Calculated properties

Calculations on Cd₂GeS₄ (I-42m, #121) with DD-RSH-CAM with spin-orbit coupling yield a computed excess of the least direct gap over the band gap by DD-RSH-CAM of 0.13 eV.

With DD-RSH-CAM with spin-orbit coupling, we obtain for AgTa₃O₈ (Ibam, #72) a computed excess of the least direct gap over the band gap by DD-RSH-CAM of 0.00 eV.

With DD-RSH-CAM with spin-orbit coupling, we obtain for CuAu-I Ga₀.₅Al₀.₅As a computed excess of the least direct gap over the band gap by DD-RSH-CAM of 0.12 eV.

With DD-RSH-CAM with spin-orbit coupling, we obtain for barium dititanate (BaTi₂O₅) (C2, #5) a computed excess of the least direct gap over the band gap by DD-RSH-CAM of 0.54 eV.

Calculations on C4H6O3 (P21/c) with DD-RSH-CAM yield a computed excess of the least direct gap over the band gap by DD-RSH-CAM of 0.08 eV.

With DD-RSH-CAM with spin-orbit coupling, we obtain for wurtzite-kesterite copper zinc silicon sulfide a computed excess of the least direct gap over the band gap by DD-RSH-CAM of 0.00 eV.

Calculations on Mg₃Si₄O₁₀(O₂) (Cc, #9) with DD-RSH-CAM yield a computed excess of the least direct gap over the band gap by DD-RSH-CAM of 0.00 eV.

Calculations on BaTa6O16 (Amm2) with DD-RSH-CAM with spin-orbit coupling yield a computed excess of the least direct gap over the band gap by DD-RSH-CAM of 0.71 eV.

Calculations on ordered MoTe₁.₅Se₀.₅ (P6₃/mmc, #194) with DD-RSH-CAM with spin-orbit coupling yield a computed excess of the least direct gap over the band gap by DD-RSH-CAM of 0.03 eV.

Calculations on ilmenite-type zinc metatitanate (R-3, #148) with DD-RSH-CAM with spin-orbit coupling yield a computed excess of the least direct gap over the band gap by DD-RSH-CAM of 0.02 eV.

With DD-RSH-CAM with spin-orbit coupling, we obtain for K₃Ag₃As₂ (R-3m, #166) a computed excess of the least direct gap over the band gap by DD-RSH-CAM of 0.00 eV.

Calculations on cubic indium germanate with DD-RSH-CAM with spin-orbit coupling yield a computed excess of the least direct gap over the band gap by DD-RSH-CAM of 0.00 eV.